{"compound": "isolated H⁰–Rb⁰ atom pair", "system": "lowest electronic state found, relative to the separated-atom limit", "method": "scalar-relativistic LDA", "remark": "not checked against measurements", "interaction energy (0.05 Å apart) [eV]": 7143.9, "interaction energy (0.07 Å apart) [eV]": 4477.6, "interaction energy (0.1 Å apart) [eV]": 2630.1, "interaction energy (0.125 Å apart) [eV]": 1834.6, "interaction energy (0.15 Å apart) [eV]": 1335.5, "interaction energy (0.2 Å apart) [eV]": 769.6}
{"compound": "an isolated pair of neutral Rh and Bi atoms", "system": "lowest electronic state found, relative to the separate atoms", "method": "scalar-relativistic Hartree-Fock", "remark": "not checked against measurements; lacks spin-orbit coupling, which matters here", "interaction energy (1.2 Å apart) [eV]": 140.9, "interaction energy (1.3 Å apart) [eV]": 93.34, "interaction energy (1.4 Å apart) [eV]": 61.77, "interaction energy (1.5 Å apart) [eV]": 41.11, "interaction energy (1.6 Å apart) [eV]": 27.24, "interaction energy (1.8 Å apart) [eV]": 11.67}
{"compound": "isolated Li⁰–As⁰ atom pair", "system": "lowest electronic state found, relative to the separated-atom limit", "method": "scalar-relativistic r2SCAN", "remark": "not checked against measurements", "interaction energy (0.8 Å apart) [eV]": 49.71, "interaction energy (0.9 Å apart) [eV]": 31.90, "interaction energy (1 Å apart) [eV]": 21.29, "interaction energy (1.1 Å apart) [eV]": 14.67, "interaction energy (1.2 Å apart) [eV]": 10.32, "interaction energy (1.3 Å apart) [eV]": 7.344}
{"compound": "an isolated pair of neutral Ne and Tl atoms", "system": "lowest electronic state found, relative to the separate atoms", "method": "scalar-relativistic LDA", "remark": "not checked against measurements; lacks spin-orbit coupling, which matters here", "interaction energy (1.5 Å apart) [eV]": 11.59, "interaction energy (1.6 Å apart) [eV]": 7.553, "interaction energy (1.8 Å apart) [eV]": 3.216, "interaction energy (2 Å apart) [eV]": 1.337, "interaction energy (2.2 Å apart) [eV]": 0.513, "interaction energy (2.4 Å apart) [eV]": 0.157}
{"compound": "isolated Cu⁰–La⁰ atom pair", "system": "lowest electronic state found, relative to the separated-atom limit", "method": "scalar-relativistic CCSD(T)", "remark": "not checked against measurements; less sure, as one determinant describes the pair poorly", "interaction energy (1.2 Å apart) [eV]": 60.60, "interaction energy (1.3 Å apart) [eV]": 38.56, "interaction energy (1.4 Å apart) [eV]": 24.41, "interaction energy (1.5 Å apart) [eV]": 15.26, "interaction energy (1.6 Å apart) [eV]": 9.339, "interaction energy (1.8 Å apart) [eV]": 3.071}
{"compound": "single gas-phase pair of neutral Y atoms", "system": "lowest electronic state found, relative to the separated-atom limit", "method": "scalar-relativistic CCSD(T)", "remark": "not checked against measurements", "interaction energy (1.6 Å apart) [eV]": 18.98, "interaction energy (1.8 Å apart) [eV]": 8.144, "interaction energy (2 Å apart) [eV]": 2.881, "interaction energy (2.2 Å apart) [eV]": 0.662, "interaction energy (2.4 Å apart) [eV]": -0.175, "interaction energy (2.6 Å apart) [eV]": -0.645}
{"compound": "isolated Rb⁰–Ta⁰ atom pair", "system": "lowest electronic state found, relative to the separated-atom limit", "method": "scalar-relativistic MP2", "remark": "not checked against measurements; lacks spin-orbit coupling, which matters here", "interaction energy (1.1 Å apart) [eV]": 143.8, "interaction energy (1.2 Å apart) [eV]": 94.73, "interaction energy (1.3 Å apart) [eV]": 63.57, "interaction energy (1.4 Å apart) [eV]": 42.45, "interaction energy (1.5 Å apart) [eV]": 28.46, "interaction energy (1.6 Å apart) [eV]": 19.10}
{"compound": "an isolated pair of neutral B and Cu atoms", "system": "lowest electronic state found, relative to the separate atoms", "method": "scalar-relativistic CCSD(T)", "remark": "not checked against measurements", "interaction energy (0.35 Å apart) [eV]": 816.6, "interaction energy (0.4 Å apart) [eV]": 587.2, "interaction energy (0.45 Å apart) [eV]": 430.1, "interaction energy (0.5 Å apart) [eV]": 316.1, "interaction energy (0.6 Å apart) [eV]": 170.3, "interaction energy (0.7 Å apart) [eV]": 93.19}
{"compound": "isolated Hg⁰–Tl⁰ atom pair", "system": "lowest electronic state found, relative to the separated-atom limit", "method": "scalar-relativistic ωB97M-V", "remark": "not checked against measurements; lacks spin-orbit coupling, which matters here", "interaction energy (2 Å apart) [eV]": 6.102, "interaction energy (2.2 Å apart) [eV]": 2.464, "interaction energy (2.4 Å apart) [eV]": 0.877, "interaction energy (2.6 Å apart) [eV]": 0.200, "interaction energy (2.8 Å apart) [eV]": -0.071}
{"compound": "isolated Mn⁰–Te⁰ atom pair", "system": "lowest electronic state found, relative to the separated-atom limit", "method": "scalar-relativistic LDA", "remark": "not checked against measurements", "interaction energy (2.2 Å apart) [eV]": -3.469}
{"compound": "isolated He⁰–Sc⁰ atom pair", "system": "lowest electronic state found, relative to the separated-atom limit", "method": "scalar-relativistic CCSD(T)", "remark": "not checked against measurements", "interaction energy (2 Å apart) [eV]": 0.626, "interaction energy (2.2 Å apart) [eV]": 0.460, "interaction energy (2.4 Å apart) [eV]": 0.343, "interaction energy (2.6 Å apart) [eV]": 0.250, "interaction energy (2.8 Å apart) [eV]": 0.177, "interaction energy (3 Å apart) [eV]": 0.121}
{"compound": "isolated Nb⁰–Bi⁰ atom pair", "system": "lowest electronic state found, relative to the separated-atom limit", "method": "scalar-relativistic ωB97M-V", "remark": "not checked against measurements", "interaction energy (0.4 Å apart) [eV]": 7793.1, "interaction energy (0.45 Å apart) [eV]": 5454.6, "interaction energy (0.5 Å apart) [eV]": 3918.9, "interaction energy (0.6 Å apart) [eV]": 2173.9, "interaction energy (0.7 Å apart) [eV]": 1275.4, "interaction energy (0.8 Å apart) [eV]": 763.6}
{"compound": "isolated Ca⁰–Ir⁰ atom pair", "system": "lowest electronic state found, relative to the separated-atom limit", "method": "scalar-relativistic CCSD(T)", "remark": "not checked against measurements; lacks spin-orbit coupling, which matters here", "interaction energy (1 Å apart) [eV]": 140.5, "interaction energy (1.1 Å apart) [eV]": 86.83, "interaction energy (1.2 Å apart) [eV]": 53.47, "interaction energy (1.3 Å apart) [eV]": 32.28, "interaction energy (1.4 Å apart) [eV]": 18.83, "interaction energy (1.5 Å apart) [eV]": 10.43}
{"compound": "isolated Os⁰–Pt⁰ atom pair", "system": "lowest electronic state found, relative to the separated-atom limit", "method": "scalar-relativistic CCSD(T)", "remark": "not checked against measurements; lacks spin-orbit coupling, which matters here; less sure, as one determinant describes the pair poorly", "interaction energy (2 Å apart) [eV]": -1.748, "interaction energy (2.2 Å apart) [eV]": -3.101}
{"compound": "isolated Hf⁰–Ta⁰ atom pair", "system": "lowest electronic state found, relative to the separated-atom limit", "method": "scalar-relativistic Hartree-Fock", "remark": "not checked against measurements; lacks spin-orbit coupling, which matters here", "interaction energy (1.1 Å apart) [eV]": 160.0, "interaction energy (1.2 Å apart) [eV]": 100.3, "interaction energy (1.3 Å apart) [eV]": 63.45, "interaction energy (1.4 Å apart) [eV]": 40.13, "interaction energy (1.5 Å apart) [eV]": 25.39, "interaction energy (1.6 Å apart) [eV]": 15.75}
{"compound": "an isolated pair of neutral La and Tl atoms", "system": "lowest electronic state found, relative to the separate atoms", "method": "scalar-relativistic MP2", "remark": "not checked against measurements", "interaction energy (0.45 Å apart) [eV]": 6683.2, "interaction energy (0.5 Å apart) [eV]": 4853.3, "interaction energy (0.6 Å apart) [eV]": 2680.5, "interaction energy (0.8 Å apart) [eV]": 946.7, "interaction energy (0.9 Å apart) [eV]": 591.7, "interaction energy (1 Å apart) [eV]": 374.4}
{"compound": "an isolated pair of neutral F and As atoms", "system": "lowest electronic state found, relative to the separate atoms", "method": "scalar-relativistic PBE0", "remark": "not checked against measurements", "interaction energy (1 Å apart) [eV]": 37.58, "interaction energy (1.1 Å apart) [eV]": 19.09, "interaction energy (1.2 Å apart) [eV]": 8.391, "interaction energy (1.3 Å apart) [eV]": 2.273, "interaction energy (1.4 Å apart) [eV]": -1.148, "interaction energy (1.5 Å apart) [eV]": -2.974}
{"compound": "isolated Ti⁰–Tc⁰ atom pair", "system": "lowest electronic state found, relative to the separated-atom limit", "method": "scalar-relativistic MP2", "remark": "not checked against measurements; less sure, as one determinant describes the pair poorly", "interaction energy (0.3 Å apart) [eV]": 6531.1, "interaction energy (0.7 Å apart) [eV]": 524.3}
{"compound": "isolated V⁰–As⁰ atom pair", "system": "lowest electronic state found, relative to the separated-atom limit", "method": "scalar-relativistic ωB97M-V", "remark": "not checked against measurements", "interaction energy (0.6 Å apart) [eV]": 697.1, "interaction energy (0.7 Å apart) [eV]": 419.8, "interaction energy (0.8 Å apart) [eV]": 264.5, "interaction energy (0.9 Å apart) [eV]": 168.1, "interaction energy (1 Å apart) [eV]": 106.8, "interaction energy (1.1 Å apart) [eV]": 67.63}
{"compound": "isolated Mn⁰–Ga⁰ atom pair", "system": "lowest electronic state found, relative to the separated-atom limit", "method": "scalar-relativistic ωB97M-V", "remark": "not checked against measurements", "interaction energy (1.2 Å apart) [eV]": 40.09, "interaction energy (1.3 Å apart) [eV]": 25.85, "interaction energy (1.4 Å apart) [eV]": 16.74, "interaction energy (1.5 Å apart) [eV]": 10.90, "interaction energy (1.6 Å apart) [eV]": 7.106, "interaction energy (1.8 Å apart) [eV]": 3.021}
{"compound": "isolated Zn⁰–Re⁰ atom pair", "system": "lowest electronic state found, relative to the separated-atom limit", "method": "scalar-relativistic CCSD(T)", "remark": "not checked against measurements", "interaction energy (0.9 Å apart) [eV]": 267.7}
{"compound": "isolated Ga⁰–Nb⁰ atom pair", "system": "lowest electronic state found, relative to the separated-atom limit", "method": "scalar-relativistic MP2", "remark": "not checked against measurements", "interaction energy (0.45 Å apart) [eV]": 2706.4, "interaction energy (0.5 Å apart) [eV]": 1996.9, "interaction energy (0.6 Å apart) [eV]": 1074.0, "interaction energy (0.7 Å apart) [eV]": 593.8, "interaction energy (0.8 Å apart) [eV]": 351.0, "interaction energy (0.9 Å apart) [eV]": 218.3}
{"compound": "isolated Ni⁰–Cu⁰ atom pair", "system": "lowest electronic state found, relative to the separated-atom limit", "method": "scalar-relativistic r2SCAN", "remark": "not checked against measurements", "interaction energy (0.25 Å apart) [eV]": 8545.8, "interaction energy (0.3 Å apart) [eV]": 5534.1, "interaction energy (0.35 Å apart) [eV]": 3791.0, "interaction energy (0.4 Å apart) [eV]": 2574.4, "interaction energy (0.45 Å apart) [eV]": 1758.9, "interaction energy (0.5 Å apart) [eV]": 1232.4}
{"compound": "an isolated pair of neutral Ca and Cs atoms", "system": "lowest electronic state found, relative to the separate atoms", "method": "scalar-relativistic PBE0", "remark": "not checked against measurements", "interaction energy (1.2 Å apart) [eV]": 95.10, "interaction energy (1.3 Å apart) [eV]": 68.42, "interaction energy (1.4 Å apart) [eV]": 49.90, "interaction energy (1.5 Å apart) [eV]": 36.22, "interaction energy (1.6 Å apart) [eV]": 26.60, "interaction energy (1.8 Å apart) [eV]": 14.59}